Calculated properties

Compound & System & Theory & Remark & Log10 of the forward rate constant in s⁻¹ (200 °C) & Log10 of the forward rate constant in s⁻¹ (300 °C) & Log10 of the forward rate constant in s⁻¹ (400 °C) & Log10 of the backward rate constant in s⁻¹ (300 °C, per site at unit coverages) \\
\hline
CH$_{3}$OH(ad) → CH$_{2}$OH(ad) + H(ad) on EtCp/Ir(211) (EtCp precoverage 1.6 × 10¹⁴ cm⁻²) & A = 1.82 nm² & harmonic transition-state theory on optB88-vdW//rev-vdW-DF2 & the same calculation in rev-vdW-DF2 missed its lab check on clean surfaces' barriers; the barrier may be too high, as the path starts above the reactants' lowest state & 7.8 & 8.7 & 9.3 & 2.9 \\
NH$_{2}$NH* → NHNH* + H* on Rh(100) & - & harmonic transition-state theory on rev-vdW-DF2 & this method missed its lab check on barriers & 8.0 & 8.9 & 9.5 & 1.0 \\